Q: What does r²SCAN on HSE06 geometries give for a Co_Hf center in hafnon (HfSiO4) (-1 charge state, total spin 2, close to C2v)?
A: The net spin on all the Co atoms is 3.14 electrons, the net spin on all the Hf atoms is 0.00 electrons, the net spin on all the O atoms is 0.83 electrons and the net spin on all the Si atoms is 0.02 electrons.